Simulation summary

With r2SCAN, we obtain for Pb2NbN3 [C2/c] a cell volume per atom of 19 A^3/atom.
With vdW-DF-C09, we obtain for Al₃Ti₄ [P6/mmm, No. 191] (-1% uniaxial strain along [11-20]) a theoretical energy gap of 0.0 eV.
With HISS, we obtain for Au8Ag2InGa [C2/m] (C2/m order) a theoretical energy gap of 0.0 eV.
With PBEsol, we obtain for Bi₂S₃ [Pccn, No. 56] (+2.4% biaxial strain in the (001) plane, other dimensions held) (remark: doubtful) a harmonic average of the effective mass of holes over crystal directions of 1.040 m_0.